DFT results

Q: What does r2SCAN+rVV10 give for monoclinic CaSb2S4 (C2)?
A: The mean electron mass is 0.77 electron masses.

Q: What does r²SCAN give for orthorhombic ZrNiAl3 (Pnma)?
A: The nearest neighbours (Ni–Al) is 2.31 Å and the nearest neighbours (Zr–Al) is 2.88 Å.

Q: What does r2SCAN+rVV10 give for SrSn2Se3 (P-3m1)?
A: The hole mass (in the ab plane) is 0.22 m_e and the hole mass (along c) is 0.31 m_e.

Q: What does r²SCAN give for triclinic YSbO4 (P-1)?
A: The elastic constant (C44) is 67.1 GPa, the elastic constant (C55) is 27.5 GPa, the elastic constant (C66) is 101 GPa, the elastic constant (C14) is -21.4 GPa, the elastic constant (C15) is -14.1 GPa and the elastic constant (C16) is -2.7 GPa.

Q: What does r²SCAN give for orthorhombic ScCoIn (Cmcm)?
A: The interband ε2 (0.5 eV) is 42, the interband ε2 (0.75 eV) is 32, the interband ε2 (1 eV) is 26, the interband ε2 (1.25 eV) is 19, the interband ε2 (1.5 eV) is 16 and the interband ε2 (2 eV) is 15.

Task: estimate the r2SCAN shifted to the HSE06 gap result for NH4RbSO4 (Pnma).
Answer: onset of direct absorption at 1 per μm 8.53 eV, calculated onset above band gap 1.48 eV, onset of direct absorption at 10 per μm 9.11 eV, direct absorption at 589 nm 0.00 per μm and efficiency of an ideal solar cell 0.5 μm thick by direct absorption 0.0 %

Task: estimate the r²SCAN result for orthorhombic Sr2Pd2GaAl (Ibam).
Answer: colour CIELAB (L*) 85, colour CIELAB (a*) -2, colour CIELAB (b*) 11 and colour CIELAB (C*) 11

Task: estimate the r2SCAN+rVV10 result for Sc2PTe2 (R-3m).
Answer: states at the Fermi level per eV per atom of its element (Sc 3d) 0.32, states at the Fermi level per eV per atom of its element (P 3p) 0.12, states at the Fermi level per eV per atom of its element (Te 5s) 0.008 and states at the Fermi level per eV per atom of its element (Te 5p) 0.76